Calculated properties

| crystal | space group | functional | result |
|---|---|---|---|
| MgPt4Ag | F-43m | GGA-PBEsol | longitudinal sound speed in the polycrystalline material 4.327 km s⁻¹; transverse sound velocity v$_{t}$ of the polycrystalline aggregate 2.175 km s⁻¹; θ$_{D}$ from the mean sound velocity 283.3 K |
| Pb2Zn2KRb3 | Pm, no. 6 | PET-OMAD-S (machine-learned potential) | average volume per atom 38.9 Å^3/atom |
| RbKHgSb | P-3m1 | r²SCAN | calculated band gap 0.00 eV |
| BaMgYTaO$_{6}$ | F-43m | GGA-PBEsol | lowest zone-centre optic mode frequency (negative when imaginary) -279.5 cm^-1 |